{"formula": "FeN3NaU", "sg": "P21/m", "xc": "r2SCAN meta-GGA", "mh* along b [mₑ]": 5.3, "hole effective mass mh* at 12° from the (001) normal [mₑ]": 40}
{"formula": "La2NiRh4Sn3", "sg": "P-4m2", "xc": "r2SCAN meta-GGA", "(ρλ)_max (worst transport axis) [×10⁻¹⁶ Ω m²]": 43.1, "spin polarization of the current [%]": 36}
{"formula": "Mg3MnS4", "sg": "P2/c", "xc": "r2SCAN meta-GGA", "elastic constant C46 [GPa]": -2.0}
{"formula": "La2Fe", "sg": "C2/m", "xc": "r2SCAN meta-GGA", "principal component of the electric field gradient at the iron site [×10²¹ V/m²]": 3.44, "asymmetry parameter η of the Fe EFG tensor": 0.06}
{"formula": "CsO3RbSi", "sg": "C2/m", "xc": "r2SCAN meta-GGA", "mh* at 9° from [10−1] [mₑ]": 6.7, "mh* at 14° from [101] [mₑ]": 21, "mh* along b [mₑ]": 34}
{"formula": "LaSb3", "sg": "C2/m", "xc": "r2SCAN+rVV10", "interband ε2 averaged over 800–2500 nm": 28}
{"formula": "P2Pd3Rb2", "sg": "C2", "xc": "r2SCAN+rVV10", "volume-normalised absorption cross-section of a small spherical particle in water over 400–700 nm [μm²/μm³]": 21, "volume-normalised absorption cross-section of a small spherical particle in water over 700–1350 nm [μm²/μm³]": 6.6}
{"formula": "NaTlCaBr6", "sg": "P-31c", "xc": "r2SCAN+rVV10", "mean Bader atomic volume of sodium [Å³]": 9.9, "mean Bader atomic volume of thallium [Å³]": 19.4, "mean Bader atomic volume of calcium [Å³]": 13.6, "mean Bader atomic volume of bromine [Å³]": 39.7}